Calculated properties

α-cristobalite SiO₂(101) slab with 4.9 single Si–OH groups per square nanometer of surface, reaction O-SnCl3* + H2O → O-SnCl2(OH)* + HCl (co-reactant's ligand exchange; following O-H* + SnCl4 → O-SnCl3* + HCl; the grafted Sn is bonded to one O of the surface), A_cell = 1.63 nm² by r2SCAN+rVV10 → highest occupied level of the slab relative to the vacuum level before the reaction -8.24 eV, vacuum-referenced LUMO level of the slab prior to the reaction -3.89 eV, μ_z(TS) − μ_z(initial surface) per cell with z pointing out of the surface 0.04 e Å